Crystal, Space group, Case, Functional, Remark, Result
ScₓCa₁₋ₓGe (x = 0.5), "Cmcm, #63", disordered solid solution, DFT (r2SCAN), -, formation energy per atom -0.75 eV atom⁻¹
TlLi₅O₄, "P4₂/nmc, #137", H interstitial defect, r²SCAN with HSE06 band edges, further charges may be stable, number of unpaired spins in charge state +1 0.00; number of unpaired spins in charge state 0 1
GaCrCo₂ Heusler alloy (111) surface, -, "outermost layer half a plane of Co, subsurface Cr and, on the other side, outermost layer half a plane of Co, subsurface Ga", DFT (r2SCAN), -, mean surface energy γ 2.62 J m-2; mean surface stress (fxx + fyy)/2 (tension positive) 0.2 N/m
YCo, R-3m, -, r²SCAN+rVV10, -, exfoliation energy per unit area 104.7 meV Å⁻²; energy per atom required to isolate a layer from the bulk 343 meV/atom; N(EF) of the monolayer 0.90 per eV per atom; Φ_monolayer 3.05 eV; net moment μ_net of the free-standing layer 1.9 μB per formula unit
pyrite-type GeN₂ (100) surface, "Pa3̄, #205", "outermost layer N, subsurface Ge, from the bulk band edges", DFT (r2SCAN), -, electron affinity χ 2.67 eV
Y₂C₃N₆ (011̄2) surface, "R3̄c, #167", "outermost layer N, subsurface C", DFT (r2SCAN), -, Δz of surface N (positive away from the slab center) -0.15 Å
Al₄Ba (101) surface, "I4/mmm, #139", "outermost layer half a plane of Ba, subsurface Al", DFT (r2SCAN), -, surface energy per unit area 0.89 J m-2
Tl₃PO₄ (101̄0) surface, "P6₃, #173", "outermost layer Tl, subsurface O", DFT (r2SCAN), -, surface energy per unit area 0.16 J m-2
SiSeS, "P2₁/c, #14", substitutional Al impurity at the Si site, r²SCAN+rVV10 with HSE06 band edges, -, emission bandwidth at 300 K for electron capture by a center of charge 0 0.46 eV
TiSc₂CaO₆, "R3, #146", substitutional Tm impurity at the Ca site, r²SCAN with HSE06 band edges, further charges may be stable, number of unpaired spins in the +1 charge state (4f electrons not counted) 0.00; number of unpaired spins in the 0 charge state (4f electrons not counted) 1
Ca(N3)2, Fddd, "(011) surface, ending in N over N, N and Ca", DFT (r2SCAN), -, surface energy per unit area 0.24 J m-2
hexagonal perovskite Nb₄Ba₅O₁₅, -, -, DFT (r2SCAN), -, formation energy per atom -3.21 eV atom⁻¹